crystal	space group	system	lab value	method	remark	result
Ag<sub>2</sub>PbS<sub>3</sub>SeSi	P1	-	-	optPBE-vdW	-	electron effective mass 0.54 m_e
Co<sub>3</sub>Cr	Pm-3m	-	-	PBEsol	-	formation energy 0.01 eV/atom
Ge<sub>3</sub>HfO<sub>8</sub>	Cmmm	-	-	PBEsol	-	elastic Debye temperature 625.1 K
chalcopyrite silver aluminum diselenide	-	ε = +2% along [001], all other strain components zero	-	r²SCAN	-	static dielectric constant 8.6
Cu3Sn	I4/mmm	on the lattice of Cu3Ge	unstrained Cu3Sn (phase not stated): band gap = 0 eV (a metal, no gap)	r2SCAN+SOC	-	calculated band gap 0.00 eV
Pt<sub>2</sub>YZn<sub>3</sub>	Imm2	-	-	r2SCAN+SOC	-	formation energy -0.74 eV/atom
SeTe<sub>7</sub>Zn<sub>8</sub>	P-4m2	-	-	HSE12	-	calculated band gap 2.43 eV
GeS<sub>4</sub>Se<sub>4</sub>Si<sub>3</sub>	Imm2	-	-	SCAN	doubtful: it includes the strain energy of another functional's geometry	formation energy -0.54 eV/atom